Computed values

formula & system & theory & result \\
\hline
gaseous TeCl2 & name: tellurium dichloride & ωB97X-D3(BJ) & Hirshfeld atomic charge of Te 0.26 e; Hirshfeld partial charge on each chlorine atom -0.13 e \\
gaseous TeEtCl⁻ & doublet, anion of: chloro(ethyl)tellurium & ωB97X-D3(BJ) & Hirshfeld atomic charge of Te -0.22 e; Hirshfeld charge on the ethyl group -0.20 e; Hirshfeld atomic charge of Cl -0.58 e; unpaired spin population on tellurium from Hirshfeld analysis 0.74; Hirshfeld spin pop. on Et 0.04; unpaired spin population on chlorine from Hirshfeld analysis 0.22 \\
gaseous TeOF4⁻ & doublet, anion of: tetrafluorooxotellurium & ωB97X-D3(BJ) & Hirshfeld atomic charge of Te 0.67 e; Hirshfeld atomic charge of O -0.48 e; Hirshfeld partial charge on each fluorine atom -0.30 e; unpaired spin population on tellurium from Hirshfeld analysis 0.39; unpaired spin population on oxygen from Hirshfeld analysis 0.06; Hirshfeld spin population on each F atom 0.14 \\
gaseous TeOF4 & name: tetrafluorooxotellurium & ωB97X-D3(BJ) & Hirshfeld atomic charge of Te 0.97 e; Hirshfeld atomic charge of O -0.33 e; lowest net atomic charge on F from Hirshfeld population analysis -0.18 e; most positive F net atomic charge by Hirshfeld partitioning -0.14 e \\